Crystal & System & Method & Remark & Arrhenius activation energy of molecular desorption (250 °C) [eV] & Log10 of the rate constant of molecular desorption in s⁻¹ (150 °C) & Log10 of the rate constant of molecular desorption in s⁻¹ (250 °C) & Log10 of the rate constant of molecular desorption in s⁻¹ (350 °C) & Log10 of the rate constant of molecular desorption in s⁻¹ (450 °C) \\
\hline
a-SiO2 slab with 4.1 surface OH per nm² & butyltrihydroxysilane adsorbed, in-plane cell area 1.45 nm² & transition-state theory on optB88-vdW//r2SCAN+rVV10 & not checked against measurements; one patch of a glass that a learned potential made; the slab has a lower form & 1.49 & 2.5 & 5.9 & 8.2 & 9.8 \\